Computed values

crystal & functional & ideal work of separation [J/m²] & shortest interfacial contact distance [angstrom] & potential step due to the interface dipole [eV] \\
\hline
RbBr(100) deposited on CuInSe2(110), fit 2 & r2SCAN+rVV10 & 0.235 & 2.77 & -1.38 \\